Computed values

According to GGA-PBEsol, NaRuO3 [P2_1/c, #14] has a density ρ of 3.266 g/cm^3, a mean nearest-neighbor separation of 1.881 Å, a lattice parameter a of 6.258 Å, a b of 5.513 Å, a c lattice constant of 11.22 Å and a β (conventional cell) of 115.4 °.